Computed values

A sheet of TaS2 was studied in r2SCAN, where its electronic DOS in a window of about ±0.2 eV centered on the Fermi energy equals 0.504 states/eV per atom. Al5NiTi2 in P2 (under 16 GPa) was studied in r2SCAN, where its electronic DOS in a window of about ±0.2 eV centered on the Fermi energy equals 0.518 states/eV per atom.